Task: estimate the MS1 result for Cu2AlBS4 (100) [I-4, No. 82] (12.7 Å thick layer) (remark: doubtful: the cells may differ in a second way, such as a distortion that only some of them made, so their differences needn't come from the stated change).
Answer: ionization energy 5.84 eV

Task: estimate the DFT-HSE06 result for Mg2Zn2S3Te [Cm, No. 8].
Answer: conduction-band effective mass 0.21 m_0

Q: What does DFT-PBEsol give for a Lu dopant on a Zr site (Lu_Zr) (next to 4 Hf, 4 Zn and 4 Zr) in HfZr4Zn3 [P4/mmm, No. 123] (1-in-16 replacement)?
A: The energy of substitution is 0.13 eV.

Q: What does DFT-HSE06 give for the neutral As vacancy (V_As) (site 3 of 4) in ordered In0.25Ga0.75As [Pm, No. 6] (32-atom simulation cell, with respect to the elemental phases) (remark: doubtful: it includes the strain energy of another functional's geometry)?
A: The defect formation enthalpy ΔH_f is 3.10 eV.